First-principles data

Calculations on an N atom (in C2H6N; bonded to 2 C, and to Si of the surface) of reacted Sn(NMe2)4 (split into C6H18N3Sn (on Si) and C2H6N (on Si)) on H-terminated Si(100)-(2×1) (one H per dimer atom) (coverage 0.85 per nm²) with r2SCAN ΔSCF on r2SCAN+rVV10 geometries (remark: its lab check passed, but had no case like this; other products may be lower) yield a N 1s core ionization energy (relative to the vacuum level of the surface with no adsorbate, calibrated using one experimental peak) of 402.79 eV.
Calculations on an N atom (bonded to 2 H and C, and to Al of the surface) of intact adsorbed MeNH2 on amorphous Al$_2$O$_3$ with 7.2 OH groups/nm² (coverage 0.90 per nm²) with PBEsol ΔSCF on r2SCAN+rVV10 geometries (remark: one small patch, and a learned potential made the glass; the surface is metastable, as it has a lower form) yield a N 1s core ionization energy (relative to the vacuum level of the surface with no adsorbate, calibrated using one experimental peak) of 406.16 eV.